DFT results

Q: What does r2SCAN+rVV10 give for a lone W atom adsorbed on Mo(110) with both in-plane lattice constants expanded by 3%?
A: The nearest Mo neighbor distance in the transition-state geometry of the most favorable hop is 2.35 Å, the Δz from the clean surface's topmost atom, at the saddle point of the hop with the lowest activation energy is 1.79 Å, the q_Bader at the saddle point of the easiest hop is -0.20 e and the absolute Hirshfeld spin moment of the adatom at the saddle point of the easiest hop is 0.00 μB.